DFT results

β-N4Si3 [P6_3/m, no. 176], substitutional iron impurity at the silicon site, orientation-averaged, defect charge -1, spin moment 5 μ_B, concentration 1·10²⁰ cm⁻³, neglecting scattering by free electrons and holes / r2SCAN + T-matrix and Boltzmann transport (remark: this method missed its lab check on dopants that give free carriers; leaves out scattering by the defect's spin or reorientation; this method makes the pure crystal's conductivity far too high) / LTC at 300 K with the defect modelled solely by its mass difference ΔM: 151 W/m·K
bare Ru(0001), H2O adsorbed on a full inhibitor layer of acetylacetone (enol) (bound by Hacac → C5H7O2* + ½ H2; 2.5 per nm²), 1.57 nm² cell, gas at 10 Pa / transition-state theory on rev-vdW-DF2//r2SCAN+rVV10 (remark: r2SCAN+rVV10 missed its lab check on layers' densities and losses) / log10(equilibrium coverage) of the molecularly adsorbed species at 250 °C, as a fraction of sites and with reactions neglected: -8.8
surface reaction Ni(CH2CHCH2)(ads) → Ni(CH2CHCH)(ads) + H(ads) on Al/Ni-terminated NiAl(110) initially covered with Al(CH3) at 6.4 per nm², in-plane cell area 0.94 nm² / rev-vdW-DF2 (remark: this method missed its lab check on clean surfaces' barriers; the layer rearranges into a higher form than its reference, and a lower one may exist; an adsorbed state may be short-lived) / reverse activation barrier from the separately adsorbed products: 0.10 eV
amorphous SiO2 with an OH coverage of 4.1 nm⁻², etch step (*O)3Si(OH) + HCl(g) → (*O)3SiCl + H2O(g) (HCl replacing OH), one Si at the site coordinated before the step to O at 1.59, 1.61, 1.64 and 1.65 Å, 1.45 nm² simulation cell / RPBE//r2SCAN+rVV10 (remark: not checked against measurements; one patch of a glass that a learned potential made; one site of one small amorphous model; the surface is metastable, as it has a lower form) / ΔE_ads before reaction (negative if bound): -0.17 eV / E_rxn, isolated reactants to isolated products: 0.50 eV / reaction energy from the separated reactants to the separated products, at the best site found: 0.54 eV / reaction energy from the separated reactants to the adsorbed products, before desorption: 0.44 eV / energy to desorb the gaseous product: 0.06 eV
model native oxide of Cu: Cu2O(100), bridging OH coverage 5.6 per nm², reaction MoCl5 → MoCl4* + Cl*, A = 1.43 nm², P = 10 Pa / transition-state theory on HSE06-D3(BJ)//r2SCAN+rVV10 (remark: r2SCAN+rVV10 missed its lab check on sticking probabilities; a lower path may exist; a spin crossing wasn't calculated; an electron probably moves on adsorption; includes a rearrangement of the surface; its electronic state is in doubt; with estimated vibrations) / log10 of the rate constant from the adsorbed state in s⁻¹ at 250 °C: 8.4
amorphous In-Ga-Zn oxide (In:Ga:Zn = 3:1:2), O atom (bonded to 2 In and 1 Ga; 3.52 Å from the defect) at an O vacancy (charge +2; the missing O was bonded to 1 In, 1 Ga and 2 Zn; nearest metals Ga at 1.9 Å, In at 2.4 Å, Zn at 2.4 Å, Zn at 2.9 Å and Zn at 3.0 Å) / HSE06 on r2SCAN geometries (remark: such values missed their lab check; a learned potential made the glass; includes a lasting rearrangement of the glass) / ¹⁷O quadrupole coupling constant (C_Q): 5.41 MHz
am-InGaZnO4, O atom (bonded to 4 Zn; 2.98 Å from the defect) at an O vacancy holding one H (charge +1; as H on metal; the missing O was bonded to 3 In and 1 Zn; nearest metals In at 2.1 Å, In at 2.3 Å, In at 2.4 Å, Zn at 2.4 Å and Zn at 3.0 Å) / DFT-r2SCAN (remark: such values missed their lab check; a learned potential made the glass) / ¹⁷O quadrupole coupling constant (C_Q): 3.58 MHz / electric-field-gradient (EFG) asymmetry η: 0.17
Zn/O co-substituted wurtzite Al0.75Sc0.25N (2.08% of cation sites Zn, 2.08% of anion sites O), stress-free, one Al35Sc12ZnN47O SQS, homogeneous ferroelectric reversal along the path through the layered-hexagonal nonpolar reference / r2SCAN+rVV10 (remark: not checked against measurements) / barrier height for polarization switching: 128.3 meV per formula unit / energy difference between the reversed and initial states at fixed dopant positions: 11.1 meV per formula unit